{"formula": "gaseous GeH2(PMe3)", "case": "name: dihydrido(trimethylphosphine)germanium", "xc": "G0W0@ωB97X-D3(BJ)//ωB97X-D3(BJ)", "remark": "not checked against measurements", "ionization energy of occupied level 11, counted from the highest, degenerate levels grouped [eV]": 23.2, "ionization energy of occupied level 12, counted from the highest, degenerate levels grouped [eV]": 25.0}
{"formula": "CCCC(C)O adsorbed on Al/Cu-terminated η2-CuAl(001) (axes b < c < a)", "xc": "rev-vdW-DF2", "remark": "the surface itself rearranges", "net Bader charge of the adsorbate [e]": -3.65, "Δφ on adsorption at 1.23 nm² per adsorbate [eV]": 0.75, "largest harmonic frequency of the adsorbed species [cm^-1]": 1758}
{"formula": "zinc blende gallium(III) phosphide", "case": "Cl dopant on a P site, charge 0, atom: Cl with 4 Ga at 2.37 to 2.90 Å, part of the defect", "xc": "r2SCAN ΔSCF", "remark": "such values missed their lab check, which had only other elements; one k-point can split like atoms by about 0.3 eV", "Cl 2p core-level shift with respect to Cl_P in the +2 charge state [eV]": -1.26, "initial-state component of the Cl 2p XPS chemical shift, referenced to chlorine substituting for phosphorus in the +2 charge state [eV]": -1.39, "final-state component of the Cl 2p CLS (vs. Cl_P with q = +2) [eV]": 0.13}
{"formula": "AlN(10-10), with one OH on each top Al and one H on each top N", "case": "reaction O-H* + ZnEt2 → O-ZnEt* + C2H6 (first ligand exchange), 0.93 nm² cell", "xc": "transition-state theory on rev-vdW-DF2//r2SCAN+rVV10", "remark": "r2SCAN+rVV10 missed its lab check on barriers", "log10(k/s⁻¹) from the adsorbed state at 100 °C": 5.6, "log10(k/s⁻¹) from the adsorbed state at 200 °C": 7.2, "log10(k/s⁻¹) from the adsorbed state at 300 °C": 8.3, "log10(k/s⁻¹) from the adsorbed state at 400 °C": 9.1}
{"formula": "amorphous In-Ga-Zn oxide (In:Ga:Zn = 4:1:1)", "case": "In atom (bonded to 5 O; 3.89 Å from the defect) at an O vacancy holding one H (charge -1; as H on metal; the missing O was bonded to 4 In; nearest metals In at 1.9 Å, In at 1.9 Å, In at 2.2 Å, In at 2.7 Å and In at 3.9 Å)", "xc": "LAK on r2SCAN geometries", "remark": "such values missed their lab check, which had only other elements; a learned potential made the glass; it may ionize in a larger cell; metals trap two of the electrons, and in HSE06 such forms are almost never as stable as charge +1", "C_Q(¹¹⁵In) [MHz]": 369}
{"formula": "vanadium mononitride (VN)", "sg": "P-6m2", "case": "Mo dissolved, rich limits from the elemental reference phases or the onset of spontaneous vacancy formation, neglecting secondary compound phases", "xc": "r²SCAN", "remark": "not checked against measurements; this route is in doubt", "V-rich equilibrium activation enthalpy of interstitial diffusion, with its most stable site as the zero of energy [eV]": 11.85, "N-rich equilibrium activation enthalpy of interstitial diffusion, with its most stable site as the zero of energy [eV]": 14.56}
{"formula": "zinc-blende InP", "sg": "F-43m", "case": "Na on In's site, net spin 0 μB at charge 0 and 1 μB at charge -1", "xc": "HSE06", "remark": "the spin is unsure", "configuration coordinate displacement ΔQ for the 0/-1 transition [amu^½ Å]": 11.21, "max. atomic displacement, 0/-1 [angstrom]": 1.02}
{"formula": "AlSb (space group F-43m) doped with 2.7×10²⁰ cm⁻³ C occupying 1.56% of the Sb sublattice", "case": "ordered neutral dopants, r2SCAN+rVV10 lattice parameters of the pristine host, spin-orbit coupling neglected", "xc": "r²SCAN", "remark": "not checked against measurements", "energy of the L valley above the CBM (undoped) [eV]": 0.229, "change from undoped to doped in the band-edge-referenced energy of the L conduction valley [eV]": 0.048, "height of the zone-center valley above the bottom of the conduction band in the pure host [eV]": 0.626, "shift of the Γ-point conduction band valley relative to EC after doping [eV]": 0.077}